Calculated properties

## (101)-oriented alpha-cristobalite SiO$_{2}$ with a silanol number of 4.9 OH/nm2 (all single silanols), reaction O-AlMe2* + OH → O-AlMe(OH)* + Me (ligand's substitution by a radical; following O-H* + AlMe3 → O-AlMe2* + CH4; the grafted Al is bonded to one O and one OH of the surface), 1.63 nm² supercell
rev-vdW-DF2//r²SCAN+rVV10 results
remark: not checked against measurements
transition-state energy relative to the separated reactants: -2.22 eV
reverse barrier (from an intermediate): 0.31 eV
overall barrier E$_{b}$ (biggest climb from any state to a downstream state, up to and including desorption): 0.21 eV

## polar orthorhombic (Pca21) ZrO2 with Mn on 9.38% of the cation sites and compensating vacancies on 4.69% of the O sites, stress-free, one quasi-random Zr29Mn3O61 cell, single domain, axis 1 the long one and 3 along the polarization as counted from fluorite
HSE06 hybrid DFT results
remark: not checked against measurements; a more distorted form of the stress-free polar phase is lower
e33: -0.52 C/m²
e31: -0.60 C/m²
e32: -0.97 C/m²
e15: 0.11 C/m²
e24: 0.74 C/m²

## electron-impact ion-pair formation from gas-phase InH$_{2}$(NH$_{2}$) giving InH(NH$_{2}$)⁺ and H⁻
r²SCAN-D4//ωB97X-D3(BJ) results
remark: not checked against measurements; a structure keeps a stray imaginary mode
thermodynamic energy threshold E$_{thr}$ at 0 K: 8.99 eV

## O_i defect in amorphous In-Zn oxide, cation ratio In:Zn = 5:1, peroxide configuration when the defect charge is 0, one O coordinated to In at 2.16 and 2.24 Å, the other to In at 2.16 and 2.28 Å, Fermi energy at the conduction band edge, relative to ½O$_{2}$
HSE06 hybrid DFT results
remark: a learned potential made the glass; not checked against measurements, and a related check on crystals missed; one site in one model; includes a lasting rearrangement of the glass
E$_{f}$ (q = -2): -0.07 eV

## Ti in place of one Si atom 4.4 Å below the Si-terminated tetragonal WSi2(112) surface
RPBE on rescaled rev-vdW-DF2 geometries results
remark: the same calculation in rev-vdW-DF2 missed its lab check on pure metals
energy to replace one silicon atom with titanium using the elemental solids as reservoirs: 0.61 eV

## a-HfO$_{2}$ with OH coverage of 6.7 nm⁻², surface O atom (bonded to H and Hf, and to Al of the adsorbate; donating an H bond to O; 0.1 Å below the adsorbate-free surface's top heavy atom) beside the adsorbed product of the step O-H* + AlEt3 → O-AlEt2* + C2H6, at a coverage of 0.84/nm²
PBEsol ΔSCF on r²SCAN+rVV10 geometries results
remark: its lab check passed, but had no case like this; one small patch, and a learned potential made the glass; the product may have lower forms
O 1s core ionization energy (relative to the vacuum level of the surface with no adsorbate, calibrated using one experimental peak): 536.08 eV
ΔE$_{B}$(O 1s) relative to the substrate line: 1.57 eV

## Si, complex of a F interstitial and a Zn substitutional, charge 0, spin 1/2, about Cs symmetry, nucleus: Zn with 1 F at 2.07 Å and 3 Si at 2.32 to 2.51 Å, part of the defect, 2.51 Å from the atom with the most spin
r²SCAN on HSE06 geometries results
C$_{Q}$(⁶⁷Zn): -46.4 MHz
net spin within the atom's Voronoi cell: 0.115 electrons

## gas-phase electron-impact dissociative ionization Sc(SH)$_{2}$ + e⁻ → SH⁺ + Sc(SH) + 2e⁻
r²SCAN-D4//ωB97X-D3(BJ) results
remark: not checked against measurements; a ground state's spin is unsure
thermodynamic energy threshold E$_{thr}$ at 0 K: 14.22 eV

## polar orthorhombic (Pca21) ZrO2, (001) film at +2% biaxial strain
r²SCAN+rVV10 results
volume per cation: 34.86 Å^3
mean anion polar displacement (fluorite reference): 0.263 Å
mean in-plane stress (tensile positive): 8.0 GPa

## anation of [Ru(H$_{2}$O)$_{6}$]³⁺ by C$_{2}$F$_{3}$O$_{2}$⁻ in aqueous medium to yield [Ru(C$_{2}$F$_{3}$O$_{2}$)(H$_{2}$O)$_{5}$]²⁺ and H$_{2}$O, ligand, in any protonation state: trifluoroacetate
ωB97M-V/SMD//B3LYP-D4 with 12 explicit outer waters results
remark: this method missed its lab check; the method's mean absolute error on like measurements is 1.8 log units
log K for binding at 25 °C: 2.8
standard free energy of reaction (ΔG°_r, 25 °C): -16.2 kJ mol⁻¹

## reaction Ru(cymene)(chd)* + O* → Ru(cyclo[C(CH(CH2)(CH3))CHCHC(CH3)CHCH])(chd)* + OH* on Ru(10-15) precovered with 5.9 O per nm², 1.69 nm² cell, chd: 1,3-cyclohexadiene, cymene: p-cymene
harmonic transition-state theory on optB88-vdW//rev-vdW-DF2 results
remark: the same calculation in rev-vdW-DF2 missed its lab check on clean surfaces' barriers; the layer rearranges into a higher form than its reference, and a lower one may exist; an adsorbed state may be short-lived; it may split as it lands; the search may have missed a lower arrangement of the layer; may be too fast, as any rise to the separated fragments isn't counted
log10 of the forward rate constant in s⁻¹ at 200 °C, per site at unit coverages: -1.2
log10 of the forward rate constant in s⁻¹ at 300 °C, per site at unit coverages: 1.1
log10 of the forward rate constant in s⁻¹ at 400 °C, per site at unit coverages: 2.8

## gas-phase reaction BHF2 → BHF + F
PBE0-D3(BJ) results
remark: not checked against measurements
BDE at 298 K: 702.9 kJ mol⁻¹
reaction entropy at a temperature of 298 K and a pressure of 1 bar: 142 J/(mol K)

## CoSi$_{2}$, (335) surface, unreconstructed fluorite lattice, miscut from (111), terraces capped by a whole Si-Co-Si triple layer, second most favourable edge in PBEsol with chemical potentials halfway between their limits, 5-coordinate Si as the most undercoordinated atom, bulk stoichiometry preserved
r²SCAN+rVV10 on rescaled PBEsol geometries results
remark: not checked against measurements
surface energy γ: 2.3 J m-2

## rs-MgO (16-f.u. supercell, 2 Mg replaced with Be), model: one quasi-random cell, film orientation: (111), biaxial strain: +2%, space group: P1
DFT (PBEsol) results
remark: not checked against measurements
elastic strain energy relative to the stress-free state: 14.6 meV per formula unit
mean of the two in-plane principal stresses (tension taken as positive): 6.1 GPa

## amorphous In-Ga-Zn-O (In:Ga:Zn = 1:1:2), O atom (neighbours Ga at 1.83 Å (which has 4 O), Ga at 1.96 Å (5 O), Zn at 2.00 Å (4 O)), defect-free, melt-quenched sample 1, broadened by 1 eV, energy scale aligned to the experimental peak of ZnO
r²SCAN with half a core hole results
remark: not checked against measurements; a learned potential made the glass
O K-edge absorption intensity at the top of peak 1 of 4 (as a cross section): 1.20 Mb
O K-edge XANES peak height (absolute cross section, 2nd of 4 peaks): 0.75 Mb
absolute height of the 3rd of 4 oxygen K-edge absorption peaks: 0.85 Mb
O K-edge absorption cross section at the 4th of 4 peaks: 0.60 Mb

## electron-impact dissociative attachment of ZnBr$_{2}$ gas forming ZnBr and Br⁻
ωB97M-V//ωB97X-D3(BJ) results
remark: not checked against measurements
thermodynamic energy threshold E$_{thr}$ at 0 K: 0.54 eV

## AlCl3 adsorbed on Ge(111), with one Cl on each top Ge atom, coverage 0.80 per nm², intact
HSE06-D3//r²SCAN+rVV10 results
remark: not checked against measurements; counts from the monomer, though the vapour can be largely dimers
adsorption energy, defined as E(adsorbate/surface) − E(surface) − E(free adsorbate): -0.44 eV

## the gas-phase dissociative electron attachment e⁻ + ReH2 → ReH⁻ + H
PBE0-D3(BJ)//ωB97X-D3(BJ) results
remark: not checked against measurements; a ground state's spin is unsure
thermodynamic energy threshold E$_{thr}$ at 0 K: 1.91 eV

## LiPd in P-6m2, (0001) top surface, current in that plane and perpendicular to [11-20], single crystal with fully diffuse surfaces
r²SCAN + a Boltzmann size-effect model results
remark: not checked against measurements; its bulk resistivity comes from a calculation that missed its lab check
thin-film resistivity at 295 K and 5 nm thickness: 4.35 μΩ cm
thin-film resistivity at 295 K and 10 nm thickness: 3.39 μΩ cm
thin-film resistivity at 295 K and 20 nm thickness: 2.87 μΩ cm

## adsorbed CF$_{3}$CHO on Ir(111)
RPBE//rev-vdW-DF2 results
remark: the same calculation in rev-vdW-DF2 missed its lab check
energy of adsorption (negative = exothermic): -0.02 eV
ΔE$_{form}$ (ref. H$_{2}$O(g), CH$_{4}$(g), HF(g), H$_{2}$(g)): 5.29 eV

## gaseous BeF2, name: beryllium difluoride
r²SCAN-D4//ωB97X-D3(BJ) results
remark: not checked against measurements
ionisation energy (vertical): 14.40 eV
IP_ad: 14.30 eV

## e + MgI(OH) → OH + MgI+ + 2e (dissociative ionization, gas phase)
ωB97M-V//ωB97X-D3(BJ) results
remark: not checked against measurements
thermodynamic energy threshold E$_{thr}$ at 0 K: 11.99 eV

## reaction AlH(Cp)* → AlH* + (Cp)* on Al/Ir-terminated IrAl(110)
optB88-vdW//rev-vdW-DF2 results
remark: the same calculation in rev-vdW-DF2 missed its lab check; only an estimate, as no saddle converged
reaction barrier measured from the adsorbed reactant: 0.67 eV

## otherwise bare amorphous Al$_{2}$O$_{3}$ slab carrying 0.9 adsorbed HCl per nm², 1.11 nm² surface cell
r²SCAN+rVV10 results
remark: a rebuilt layer, which a real surface needn't reach; one patch of a glass that a learned potential made
n$_{bb}$,broken per simulation cell: 1